Computed values

low-density a-InGaZnO₄ containing one V_O, ρ = 5.24 g cm⁻³, per-site values, averaged / HSE06 (relaxed in HSE06) (remark: a learned potential made the glass; not checked against measurements; the RPA puts such levels lower in energy) / (+2/0) CTL below the CBM: 0.26 eV / energy separation E_C − E_T for the +2/0 transition, each charge state having made any downhill hop: 0.13 eV / +2/0 transition level below the conduction band, with both charges kept at one site: 0.31 eV
amorphous HfO₂ surface bearing 6.7 OH groups per nm², reaction Hf(NMe2)4 → HfC8H24N4(H)* (in which the surface's O-H bond parts, with what it took from the surface in brackets; Hf(NMe2)4 = tetrakis(dimethylamido)hafnium) at a full inhibitor layer of methoxytrimethylsilane (bound by SiMe3(OMe) + H* → SiC3H9* + CH4O; 2.5 per nm²), less one molecule per cell,, 1.19 nm² supercell, gas pressure 10 Pa / transition-state theory on optB88-vdW//r2SCAN+rVV10 (remark: not checked against measurements; from a constrained structure, not a true saddle; one patch of a glass that a learned potential made; with estimated vibrations) / log10 of the surface reaction rate constant relative to the adsorbed state, k in s⁻¹, T = 250 °C: 6.9
CH₂CCC* + O* → CHCCC* + OH* on Ru(0001) / rev-vdW-DF2 (remark: this method missed its lab check) / E_TS − E_IS, with the reactants adsorbed separately as the initial state: 1.73 eV
Pt₂Si (platinum silicide) [I4/mmm], single Pt self-diffusion hop by the vacancy mechanism, jump vector (-0.5, 0.5, 0) in fractional coordinates, jump length 2.79 Å / RPBE (remark: not checked against measurements; the jump passes through an intermediate minimum) / saddle-point energy relative to the initial state: 1.10 eV
Si(110):H with one Si–H bond per top-layer atom, Si2H6 adsorbed, A = 1.25 nm² per cell / r2SCAN+rVV10 / nearest-neighbour distance from the molecule's Si to surface H: 3.03 Å
gas-phase reaction Si(NMe2)(OH)3 → Si(OH)3 + NMe2 / a collision-limit estimate on r2SCAN-D4//PBE0-D3(BJ) (remark: not checked against measurements) / upper limit of log10 k∞ (k∞ in s⁻¹) at 200 °C: -22.9 / upper limit of log10 k∞ (k∞ in s⁻¹) at 300 °C: -15.5 / upper limit of log10 k∞ (k∞ in s⁻¹) at 400 °C: -10.3
interstitial O in amorphous In-Zn oxide (In:Zn = 5:1), at a site where it rests at charge 0 as a peroxide ion, with O bonded to In at 2.11 Å, In at 2.17 Å, and O bonded to In at 2.12 Å, In at 2.16 Å / DFT (r2SCAN) (remark: a learned potential made the glass; not checked against measurements, and a related check on crystals missed; a single hole may be bound too weakly; one site in one model; includes a lasting rearrangement of the glass; a lower form of another sort isn't counted) / effective two-electron correlation energy (U_eff): -1.09 eV
α-cristobalite SiO₂(101) with 4.9 F atoms per nm², etch step (*O)2SiF2 + H(g) → (*O)SiHF2 + *O• (H• breaking the Si-O back bond, from the Si side; once the site has reacted with 1 HF), surface area of 1.63 nm² per cell / transition-state theory on r2SCAN+rVV10 (remark: this method missed its lab check on barriers; semilocal DFT tends to lower or remove radicals' barriers) / base-10 logarithm of the forward rate per unoccupied site in s⁻¹, from the gas at 1 Torr, 25 °C: -33.8 / base-10 logarithm of the forward rate per unoccupied site in s⁻¹, from the gas at 1 Torr, 250 °C: -17.1 / base-10 logarithm of the forward rate per unoccupied site in s⁻¹, from the gas at 1 Torr, 600 °C: -8.3
the gas-phase reaction Ru(CH2CHCH2)2(cod) → Ru(cod) + CH2CHCH2CH2CHCH2, cod: 1,5-cyclooctadiene / ωB97M-V//PBE0-D3(BJ) (remark: this method missed its lab check on main-group barriers; the saddle lies below the separated products) / enthalpy barrier at 298 K for one step: 243.6 kJ/mol
two-atom system of uncharged Mn and Pb in free space, pair energy minus the sum of the isolated-atom energies, lowest state found / scalar-relativistic MP2 (remark: not checked against measurements; lacks spin-orbit coupling, which matters here) / interaction potential at an internuclear distance of 1 Å: 193.0 eV / interaction potential at an internuclear distance of 1.1 Å: 127.6 eV / interaction potential at an internuclear distance of 1.2 Å: 86.27 eV / interaction potential at an internuclear distance of 1.3 Å: 57.06 eV / interaction potential at an internuclear distance of 1.4 Å: 37.88 eV / interaction potential at an internuclear distance of 1.5 Å: 26.23 eV
the reaction Ti(CH3CH(CH3)O)4(NH2)* → Ti(CH3CH(CH3)OH)(CH3CH(CH3)O)3(NH)* on N/Ti-terminated TiN(100) / optB88-vdW//rev-vdW-DF2 (remark: this method puts whole depositions too far uphill) / reaction energy with each species adsorbed separately: 1.38 eV
Ge, substitutional silicon paired with an interstitial oxygen atom, at the measured lattice, charge 0, atom: O with 1 Si at 1.61 Å and 1 Ge at 1.79 Å, part of the defect / PBEsol ΔSCF on r2SCAN geometries (remark: such values missed their lab check; one k-point can split like atoms by about 0.3 eV) / O 1s binding energy minus that of interstitial oxygen in charge state 0: 0.57 eV
reaction GeCl₃Br(g) → GeCl₂Br(g) + Cl(g) / CCSD(T)//ωB97X-D3(BJ) (remark: not checked against measurements) / BDE at 0 K: 3.78 eV
Ba [Cmcm], after r2SCAN structural relaxation, unit cell with a < c < b / hybrid DFT (HSE06) (remark: the structure isn't fully relaxed; the lattice has imaginary phonons at 295 K in one or more functionals) / resistivity–mean free path product for transport along a, constant-λ approximation: 37.2 ×10⁻¹⁶ Ω m² / ρ₀λ product along b (constant mean free path approximation): 40.9 ×10⁻¹⁶ Ω m² / ρ₀λ product along c (constant mean free path approximation): 32.9 ×10⁻¹⁶ Ω m² / ρλ (constant λ, from direction-averaged σ): 36.7 ×10⁻¹⁶ Ω m²
Ta solute atom at the Σ3 (112) symmetric tilt grain boundary about [11̄0] in fcc Cu, Γ = 1/0.63 atoms/nm² / RPBE (remark: the same calculation in r2SCAN missed its lab check) / segregation energy at the preferred site with respect to the substitutional position in bulk Cu (negative = exothermic): -0.23 eV
an isolated pair of neutral P and K atoms, lowest electronic state found, relative to the separate atoms / scalar-relativistic MP2 (remark: not checked against measurements) / interaction potential at an internuclear distance of 0.25 Å: 3674.3 eV / interaction potential at an internuclear distance of 0.3 Å: 2524.9 eV / interaction potential at an internuclear distance of 0.35 Å: 1797.5 eV / interaction potential at an internuclear distance of 0.4 Å: 1272.4 eV / interaction potential at an internuclear distance of 0.45 Å: 924.5 eV / interaction potential at an internuclear distance of 0.5 Å: 691.6 eV